NiV7 (Im-3m, no. 229), Co replacing Ni (Co_Ni), 1 in every 4 substituted; r2SCAN; unit-cell parameter a: 5.887 Å; ⟨d⟩ from the doped site to its 8 NNs: 2.519 Å; per-atom volume change ΔV/V_0: -0.179 %
InGa2TeSSe (Cm); optB88-vdW; conduction-band effective mass: 0.24 mₑ
Ta2Mo2S7Te (P3m1), neutral Mo vacancy (site 2 of 2), 36-atom cell; SG4; N(E) within ~0.4 eV of E_F: 0.450 states/eV per atom
SnInAuZr (Pmmm, no. 47), neutral Zr antisite on the Au site (ZrAu), 32-atom host supercell; HISS; N(E) within ~0.4 eV of E_F: 0.367 states/eV per atom
NbMo6 (R-3), (10-10) surface, 10.2 Å film; r²SCAN+SOC; calculated band-gap energy: 0.00 eV
Au2Ag (Cmcm); OFR2; N(E) within ~0.2 eV of E_F: 0.287 states/eV per atom
Au7AgHf (Fmm2, no. 42); r2SCAN; E_form: -0.17 eV per atom
perovskite gadolinium chromite, (100) surface, 11.0 Å thick film; HSE06 (remark: not the ground state); ionisation energy: 5.80 eV